First-principles data

When Tb2ReB6 (Pbam) is calculated with r2SCAN, the rigidity modulus is 190 GPa, the E-modulus is 440 GPa, the Poisson's ratio is 0.16, the density ρ is 9.61 g/cm^3, the hydrostatic bulk modulus is 213 GPa and the A_U is 0.05.

We ran r2SCAN on Ag2MgSiS4 (I-4) and found that its rigidity modulus is 16.8 GPa, its E-modulus is 46.4 GPa, its Poisson's ratio is 0.38, its density ρ is 3.80 g/cm^3, its hydrostatic bulk modulus is 62.8 GPa and its A_U is 0.51.

When ZrNiCuAl (F-43m) is calculated with r2SCAN, the rigidity modulus is 55.6 GPa, the E-modulus is 149 GPa, the Poisson's ratio is 0.34, the density ρ is 6.90 g/cm^3, the hydrostatic bulk modulus is 154 GPa and the A_U is 0.26.

When HfRhSn (P-62m) is calculated with r2SCAN, the rigidity modulus is 60.0 GPa, the E-modulus is 160 GPa, the Poisson's ratio is 0.34, the density ρ is 11.9 g/cm^3, the hydrostatic bulk modulus is 160 GPa and the A_U is 0.87.

We ran r2SCAN on RhAu7 (Fm-3m) and found that its rigidity modulus is 17.1 GPa, its E-modulus is 49.5 GPa, its Poisson's ratio is 0.45, its density ρ is 18.1 g/cm^3, its hydrostatic bulk modulus is 163 GPa and its A_U is 1.7.

We ran r2SCAN on Ir3TaCa2 (P63/mmc, #194) and found that its rigidity modulus is 61.2 GPa, its E-modulus is 163 GPa, its Poisson's ratio is 0.33, its density ρ is 12.5 g/cm^3, its hydrostatic bulk modulus is 161 GPa and its A_U is 0.60.

When Mo3V3Si2 (R32, #155) is calculated with r2SCAN, the rigidity modulus is 139 GPa, the E-modulus is 350 GPa, the Poisson's ratio is 0.26, the density ρ is 7.58 g/cm^3, the hydrostatic bulk modulus is 240 GPa and the A_U is 0.04.

We ran r2SCAN on LaAgPF (P4/nmm) and found that its rigidity modulus is 51.3 GPa, its E-modulus is 131 GPa, its Poisson's ratio is 0.28, its density ρ is 6.74 g/cm^3, its hydrostatic bulk modulus is 98.4 GPa and its A_U is 0.21.

We ran r2SCAN on Ga3Sc10Ge3 (P-62m, #189) and found that its rigidity modulus is 66.3 GPa, its E-modulus is 157 GPa, its Poisson's ratio is 0.18, its density ρ is 4.42 g/cm^3, its hydrostatic bulk modulus is 81.9 GPa and its A_U is 0.13.

When Sr2Zn5Ga (Cmcm) is calculated with r2SCAN, the rigidity modulus is 25.0 GPa, the E-modulus is 64.2 GPa, the Poisson's ratio is 0.28, the density ρ is 5.51 g/cm^3, the hydrostatic bulk modulus is 49.3 GPa and the A_U is 0.14.

When Rh5MgScP2 (P4/mmm, #123) is calculated with r2SCAN, the rigidity modulus is 84.3 GPa, the E-modulus is 219 GPa, the Poisson's ratio is 0.30, the density ρ is 8.14 g/cm^3, the hydrostatic bulk modulus is 181 GPa and the A_U is 0.19.

When In2Ti3Hf3 (Pmmm, #47) is calculated with r2SCAN, the rigidity modulus is 54.3 GPa, the E-modulus is 138 GPa, the Poisson's ratio is 0.27, the density ρ is 9.44 g/cm^3, the hydrostatic bulk modulus is 101 GPa and the A_U is 1.4.

When FeCuLuBaO5 (P4mm, #99) is calculated with r2SCAN+U, the rigidity modulus is 63.2 GPa, the E-modulus is 161 GPa, the Poisson's ratio is 0.28, the density ρ is 7.43 g/cm^3, the hydrostatic bulk modulus is 97.9 GPa and the A_U is 1.7.

When HgMg2Te3 (Cc, #9) is calculated with r2SCAN+rVV10, the rigidity modulus is 13.0 GPa, the E-modulus is 35.3 GPa, the Poisson's ratio is 0.35, the density ρ is 5.17 g/cm^3, the hydrostatic bulk modulus is 39.8 GPa and the A_U is 1.0.

When Mn2LaSr3O8 (Amm2, #38) is calculated with r2SCAN+U, the rigidity modulus is 77.6 GPa, the E-modulus is 197 GPa, the Poisson's ratio is 0.27, the density ρ is 5.73 g/cm^3, the hydrostatic bulk modulus is 141 GPa and the A_U is 0.02.

We ran r2SCAN on Mg2BaLi2Ge2 (R-3m, #166) and found that its rigidity modulus is 33.2 GPa, its E-modulus is 78.3 GPa, its Poisson's ratio is 0.18, its density ρ is 3.59 g/cm^3, its hydrostatic bulk modulus is 40.5 GPa and its A_U is 0.33.

We ran r2SCAN on GaPt2Mg3 (Fd-3m, #227) and found that its rigidity modulus is 49.2 GPa, its E-modulus is 128 GPa, its Poisson's ratio is 0.30, its density ρ is 8.53 g/cm^3, its hydrostatic bulk modulus is 106 GPa and its A_U is 0.05.

We ran r2SCAN on Zn4Mg2Sr (I4/mmm, #139) and found that its rigidity modulus is 21.3 GPa, its E-modulus is 55.9 GPa, its Poisson's ratio is 0.31, its density ρ is 4.75 g/cm^3, its hydrostatic bulk modulus is 49.0 GPa and its A_U is 5.8.

We ran r2SCAN+rVV10 on Sr2GeP2 (P21/c, #14) and found that its rigidity modulus is 31.3 GPa, its E-modulus is 77.1 GPa, its Poisson's ratio is 0.23, its density ρ is 4.00 g/cm^3, its hydrostatic bulk modulus is 47.4 GPa and its A_U is 0.65.

When MgPd2Zn2Ga2 (R-3m) is calculated with r2SCAN, the rigidity modulus is 38.2 GPa, the E-modulus is 102 GPa, the Poisson's ratio is 0.34, the density ρ is 7.68 g/cm^3, the hydrostatic bulk modulus is 99.7 GPa and the A_U is 1.2.

We ran r2SCAN+U on MoHf2Ba3O9 (C2/m, #12) and found that its rigidity modulus is 100 GPa, its E-modulus is 251 GPa, its Poisson's ratio is 0.26, its density ρ is 7.82 g/cm^3, its hydrostatic bulk modulus is 171 GPa and its A_U is 0.21.

When Ru3Mo2V4 (P-3m1, #164) is calculated with r2SCAN, the rigidity modulus is 99.6 GPa, the E-modulus is 265 GPa, the Poisson's ratio is 0.33, the density ρ is 9.34 g/cm^3, the hydrostatic bulk modulus is 260 GPa and the A_U is 0.08.

We ran r2SCAN on Zn4Pt3RhSr2 (P-4m2, #115) and found that its rigidity modulus is 29.4 GPa, its E-modulus is 80.3 GPa, its Poisson's ratio is 0.36, its density ρ is 9.69 g/cm^3, its hydrostatic bulk modulus is 97.5 GPa and its A_U is 0.66.

When Co3Sr8N8 (C2/m, #12) is calculated with r2SCAN, the rigidity modulus is 34.3 GPa, the E-modulus is 86.7 GPa, the Poisson's ratio is 0.26, the density ρ is 4.60 g/cm^3, the hydrostatic bulk modulus is 58.9 GPa and the A_U is 0.38.

We ran r2SCAN on AlPdSrSi2 (I-4m2, #119) and found that its rigidity modulus is 56.6 GPa, its E-modulus is 141 GPa, its Poisson's ratio is 0.25, its density ρ is 4.94 g/cm^3, its hydrostatic bulk modulus is 93.7 GPa and its A_U is 0.14.

When Al4AuCaGe2 (R-3m, #166) is calculated with r2SCAN, the rigidity modulus is 47.1 GPa, the E-modulus is 117 GPa, the Poisson's ratio is 0.24, the density ρ is 5.02 g/cm^3, the hydrostatic bulk modulus is 75.5 GPa and the A_U is 0.34.

When CrSrTeO6 (P312, #149) is calculated with r2SCAN, the rigidity modulus is 46.9 GPa, the E-modulus is 123 GPa, the Poisson's ratio is 0.30, the density ρ is 4.93 g/cm^3, the hydrostatic bulk modulus is 95.1 GPa and the A_U is 1.4.

When Y8P3NS4 (R-3m, #166) is calculated with r2SCAN, the rigidity modulus is 67.7 GPa, the E-modulus is 165 GPa, the Poisson's ratio is 0.22, the density ρ is 4.67 g/cm^3, the hydrostatic bulk modulus is 98.2 GPa and the A_U is 0.48.

When Nb7Ta5 (Cmmm, #65) is calculated with r2SCAN, the rigidity modulus is 42.1 GPa, the E-modulus is 117 GPa, the Poisson's ratio is 0.40, the density ρ is 11.9 g/cm^3, the hydrostatic bulk modulus is 187 GPa and the A_U is 0.41.

When Ba2In5Al3 (P-4m2) is calculated with r2SCAN, the rigidity modulus is 24.3 GPa, the E-modulus is 61.8 GPa, the Poisson's ratio is 0.27, the density ρ is 5.60 g/cm^3, the hydrostatic bulk modulus is 45.4 GPa and the A_U is 0.21.

When Ag2Al7 (P-31m) is calculated with r2SCAN, the rigidity modulus is 37.9 GPa, the E-modulus is 100 GPa, the Poisson's ratio is 0.33, the density ρ is 4.59 g/cm^3, the hydrostatic bulk modulus is 96.2 GPa and the A_U is 0.64.

We ran r2SCAN on LaZrAsO (P4/nmm) and found that its rigidity modulus is 36.7 GPa, its E-modulus is 95.5 GPa, its Poisson's ratio is 0.30, its density ρ is 6.28 g/cm^3, its hydrostatic bulk modulus is 78.4 GPa and its A_U is 0.21.